Simulation summary

Formula; Case; Theory; Remark; Core-level Al 2p3/2 binding-energy shift (relative to the substrate's own line) [eV]
F/AlN(0001) at θ = 0.75 F per surface Al; "surface Al atom (bonded to 3 N, and to C of the adsorbate; 1.8 Å below the adsorbate-free surface's top heavy atom) beside reacted GaMe3 (split into C2H6Ga (on Al and F) and CH3 (on Al)), coverage 1.00 per nm²"; HSE06 ΔSCF on r2SCAN+rVV10 geometries; "its lab check passed, but had no case like this; the slab has an unscreened polarization field; the slab's own field lowers the top's lines by roughly 0.55 eV against the substrate's; other products may be lower"; 0.50